Q: What does transition-state theory on rev-vdW-DF2//r²SCAN+rVV10 give for the reaction [CO2]H* + RuO4 → [CO2]ORuO2(OH)* at a full inhibitor layer of HCOOH (bound by HCOOH + OH* → CHO2* + H2O; 4.1 per nm²), less one molecule per cell, on amorphous SiO2 with 4.1 OH per nm² (1.45 nm² cell, gas at 10 Pa) (remark: not checked against measurements; one patch of a glass that a learned potential made; the reference layer relaxed to a lower form; the slab has a lower form; with estimated vibrations)?
A: The activation energy of the reaction from the adsorbed state, from the local Arrhenius slope at 250 °C is 0.66 eV, the log10 of the surface reaction rate constant relative to the adsorbed state, k in s⁻¹, T = 250 °C is 5.5, the log10 of the reverse rate constant in s⁻¹ at 250 °C is -2.2 and the log10 of the reaction probability at 250 °C is -6.3.